Simulation summary

When the (11-20) BiCoCuSn surface (space group P3m1, trigonal) (4.1 Å thick) is calculated with GGA-PBEsol, the computed band gap is 0.00 eV. We ran HSE on Ru2W (space group I41/amd, tetragonal) and found that its computed band gap is 0.00 eV.